Simulation summary

When the (100) surface of Cr3C2 in Pnma (no spin) is calculated with DFT (PBEsol), the surface energy per unit area is 3.5 J/m^2.
We ran r2SCAN+rVV10 on a (101)-oriented surface of ordered Ge0.75Si0.25 in P-4m2, No. 115 (remark: may be polar) and found that its surface energy per unit area is 1.4 J/m^2.